Computed values

* am-InGaZnO$_{4}$, Zn atom (bonded to 4 O; 3.51 Å from the defect) at interstitial H (charge -1; as a hydroxyl; nearest metals Ga at 2.4 Å, Zn at 2.6 Å, In at 2.8 Å, Ga at 3.1 Å and Zn at 3.3 Å): r2SCAN (remark: such values missed their lab check; a learned potential made the glass; metals trap two of the electrons, and in HSE06 such forms are almost never as stable as charge +1; includes a lasting rearrangement of the glass) nuclear quadrupole coupling constant C_Q of ⁶⁷Zn 32.6 MHz, asymmetry η$_{Q}$ of the quadrupole coupling tensor 0.26